When a knocked-on phosphorus atom in GaP [F4̄3m] (E_recoil = 20.6 eV, single run, T = 0 K, N = 144 atoms, CN = 4 (Ga), PKA direction [-0.08 -1 -0.75], 33° off the PKA→Ga bond vector, impact parameter b = 0.6 Å to P 3.8 Å ahead) is calculated with r2SCAN molecular dynamics, the PKA kinetic energy at t = 435.67 fs is 0.63 eV, the PKA kinetic energy at t = 654.67 fs is 0.12 eV and the PKA kinetic energy at t = 977.89 fs is 0.11 eV.